Simulation summary

We ran r2SCAN+U on orthorhombic CuNi3O6 [Cmmm] and found that its ε1 at 633 nm is 5.3 and its dielectric loss factor ε″ at 633 nm wavelength is 12.
When CoCu3Ga6 [P3m1] is calculated with DFT-r2SCAN, the ε1 at 633 nm is -3.2 and the dielectric loss factor ε″ at 633 nm wavelength is 28.
When hexagonal Zr3AuAl3Si2 [P-62m] is calculated with DFT-r2SCAN, the ε1 at 633 nm is 5.2 and the dielectric loss factor ε″ at 633 nm wavelength is 24.
When orthorhombic Sc2PdS [Cmcm] is calculated with DFT-r2SCAN, the ε1 at 633 nm is -1.6 and the dielectric loss factor ε″ at 633 nm wavelength is 12.
We ran DFT-r2SCAN on ScIrAl [Pnma] and found that its ε1 at 633 nm is 6.0 and its dielectric loss factor ε″ at 633 nm wavelength is 21.
We ran DFT-r2SCAN on tetragonal TiZnAl6 [P4/mmm] and found that its ε1 at 633 nm is -11 and its dielectric loss factor ε″ at 633 nm wavelength is 41.
When tetragonal YCr2Si2 [I4/mmm] is calculated with DFT-r2SCAN, the ε1 at 633 nm is 12 and the dielectric loss factor ε″ at 633 nm wavelength is 28.
When orthorhombic SrLaPt10 [Pmmm] is calculated with DFT-r2SCAN, the ε1 at 633 nm is -8.0 and the dielectric loss factor ε″ at 633 nm wavelength is 25.
When monoclinic YAg2Au8 [C2/m] is calculated with DFT-r2SCAN, the ε1 at 633 nm is -14 and the dielectric loss factor ε″ at 633 nm wavelength is 14.
We ran DFT-r2SCAN on ScZrAl [P4/nmm] and found that its ε1 at 633 nm is -1.2 and its dielectric loss factor ε″ at 633 nm wavelength is 20.
When tetragonal La2NiCu3Ga4 [P-4m2] is calculated with DFT-r2SCAN, the ε1 at 633 nm is -4.9 and the dielectric loss factor ε″ at 633 nm wavelength is 15.
We ran DFT-r2SCAN on La2Rh3ZnGe4 [P-4m2] and found that its ε1 at 633 nm is -2.7 and its dielectric loss factor ε″ at 633 nm wavelength is 12.
We ran DFT-r2SCAN on cubic Ba2Mg6CuZn [Fm-3m] and found that its ε1 at 633 nm is -2.1 and its dielectric loss factor ε″ at 633 nm wavelength is 21.
We ran DFT-r2SCAN on orthorhombic Sr2CaGa4 [Immm] and found that its ε1 at 633 nm is -2.2 and its dielectric loss factor ε″ at 633 nm wavelength is 17.
When hexagonal Hf3Zr3ZnBi2 [P-62m] is calculated with DFT-r2SCAN, the ε1 at 633 nm is 4.4 and the dielectric loss factor ε″ at 633 nm wavelength is 20.
We ran DFT-r2SCAN on cubic MnPtCuGa [F-43m] and found that its ε1 at 633 nm is -2.0 and its dielectric loss factor ε″ at 633 nm wavelength is 11.
We ran r2SCAN+rVV10 on tetragonal La2GeS [I4_1/amd] and found that its ε1 at 633 nm is 3.0 and its dielectric loss factor ε″ at 633 nm wavelength is 8.6.
When hexagonal MgTa2B6 [P6/mmm] is calculated with DFT-r2SCAN, the ε1 at 633 nm is 1.9 and the dielectric loss factor ε″ at 633 nm wavelength is 23.
We ran DFT-r2SCAN on monoclinic Au4Zn2Sn3 [C2/m] and found that its ε1 at 633 nm is -22 and its dielectric loss factor ε″ at 633 nm wavelength is 25.
When tetragonal La2Pd4AuGe3 [P-4m2] is calculated with DFT-r2SCAN, the ε1 at 633 nm is -2.5 and the dielectric loss factor ε″ at 633 nm wavelength is 12.
When hexagonal Sc5Sn3S [P6_3/mcm] is calculated with DFT-r2SCAN, the ε1 at 633 nm is 4.9 and the dielectric loss factor ε″ at 633 nm wavelength is 20.
When V15Ru [Pm-3m] is calculated with DFT-r2SCAN, the ε1 at 633 nm is 3.5 and the dielectric loss factor ε″ at 633 nm wavelength is 24.
When tetragonal YRh2P2 [P4/nmm] is calculated with DFT-r2SCAN, the ε1 at 633 nm is 2.2 and the dielectric loss factor ε″ at 633 nm wavelength is 17.
When La2Pt4GeSi3 [P-4m2] is calculated with DFT-r2SCAN, the ε1 at 633 nm is -3.1 and the dielectric loss factor ε″ at 633 nm wavelength is 13.